Pd2Sn4Sb (space group R-3m, no. 166), Co incorporated on the Pd sublattice, 1/8 substitution by HSE06 → electronic DOS in a window of about ±0.4 eV centered on the Fermi energy 0.427 states/eV per atom